PET-OMat-S (machine-learned potential) run on HfNb2Si2 (No. 127) finished: bulk modulus = 173 GPa
GGA-PBEsol run on AlIn2N2Sb (No. 8) finished: bulk modulus = 95 GPa
LDA run on CsRbNaYCl6 (F-43m) finished: bulk modulus = 28 GPa
GGA-PBEsol run on ordered In0.75Ga0.25P0.5Sb0.5 (No. 38) finished: bulk modulus = 55 GPa
PET-OMat-S (machine-learned potential) run on ZrW2O8 (C2/m) finished: bulk modulus = 52 GPa [expt.: ZrW2O8 (cubic, P213): bulk modulus = 72.5 GPa]
GGA-PBEsol run on Na2ThAg2Se4 (No. 12) finished: bulk modulus = 34 GPa
EAM (force field) run on Fe2Pd4Ni5 (No. 12) finished: bulk modulus = 152 GPa
MACE-MPA-0 (machine-learned potential) run on ordered FeGa0.2Al0.8 (No. 123) finished: bulk modulus = 132 GPa
MACE-MPA-0 (machine-learned potential) run on Co8N (No. 225) finished: bulk modulus = 185 GPa
MACE-MPA-0 (machine-learned potential) run on Ru4Rh3Ni (No. 187) finished: bulk modulus = 300 GPa
SevenNet-l3i5+D3(BJ) (machine-learned potential) run on GeSSe (No. 14) finished: bulk modulus = 16 GPa
GGA-PBEsol run on Cd4S2TeSe (I-4) finished: bulk modulus = 54 GPa